r2SCAN run on La4Au3Ge [Pmm2] finished: elastic constant (C11) = 95.4 GPa, elastic constant (C12) = 56.0 GPa, elastic constant (C13) = 52.9 GPa, elastic constant (C22) = 92.3 GPa, elastic constant (C23) = 53.2 GPa, elastic constant (C33) = 94.9 GPa
r2SCAN run on Al1 Ba1 Ge1 H1 [P3m1, No. 156] finished: elastic constant (C11) = 127 GPa, elastic constant (C12) = 27.6 GPa, elastic constant (C13) = 23.1 GPa, elastic constant (C33) = 72.7 GPa, elastic constant (C44) = 41.8 GPa, elastic constant (C14) = -16.3 GPa
r2SCAN run on TaCoRh intermetallic [P63/mmc, No. 194] finished: elastic constant (C11) = 432 GPa, elastic constant (C12) = 213 GPa, elastic constant (C13) = 121 GPa, elastic constant (C33) = 482 GPa, elastic constant (C44) = 70.0 GPa
r²SCAN+rVV10 run on Ba2 Ge1 Ir2 Si1 [P4mm, No. 99] finished: elastic constant (C11) = 131 GPa, elastic constant (C12) = 36.0 GPa, elastic constant (C13) = 14.6 GPa, elastic constant (C33) = 27.5 GPa, elastic constant (C44) = 9.3 GPa, elastic constant (C66) = 67.7 GPa
r2SCAN run on NbVWMo2 intermetallic [P21/m, No. 11] finished: elastic constant (C46) = -24.4 GPa
r2SCAN run on ZrV8W3 [P3m1] finished: elastic constant (C11) = 333 GPa, elastic constant (C12) = 162 GPa, elastic constant (C13) = 173 GPa, elastic constant (C33) = 290 GPa, elastic constant (C44) = 79.6 GPa, elastic constant (C14) = 3.5 GPa
r2SCAN run on Y4RuPt3 intermetallic [P4/mmm, No. 123] finished: elastic constant (C11) = 196 GPa, elastic constant (C12) = 75.7 GPa, elastic constant (C13) = 91.2 GPa, elastic constant (C33) = 182 GPa, elastic constant (C44) = 42.1 GPa, elastic constant (C66) = 41.4 GPa
r2SCAN run on Ta2Ni3Pt2 intermetallic [C2/m, No. 12] finished: elastic constant (C11) = 408 GPa, elastic constant (C12) = 212 GPa, elastic constant (C13) = 179 GPa, elastic constant (C22) = 325 GPa, elastic constant (C23) = 244 GPa, elastic constant (C33) = 306 GPa
r2SCAN run on copper ruthenium oxide CuRuO4 [Pnc2, No. 30] finished: elastic constant (C44) = 94.1 GPa, elastic constant (C55) = 78.4 GPa, elastic constant (C66) = 88.6 GPa
r²SCAN+rVV10 run on C22H26N4O4 [P-1, No. 2] finished: elastic constant (C44) = 4.9 GPa, elastic constant (C55) = 20.3 GPa, elastic constant (C66) = 3.4 GPa, elastic constant (C14) = 2.3 GPa, elastic constant (C15) = -10.7 GPa, elastic constant (C16) = -2.8 GPa
r2SCAN run on gadolinium niobate [C2/c, No. 15] finished: elastic constant (C11) = 221 GPa, elastic constant (C12) = 71.0 GPa, elastic constant (C13) = 141 GPa, elastic constant (C22) = 218 GPa, elastic constant (C23) = 94.5 GPa, elastic constant (C33) = 272 GPa
r²SCAN+U run on Co1 F2 O3 W1 [Cmcm, No. 63] finished: elastic constant (C44) = 95.9 GPa, elastic constant (C55) = 36.7 GPa, elastic constant (C66) = 37.0 GPa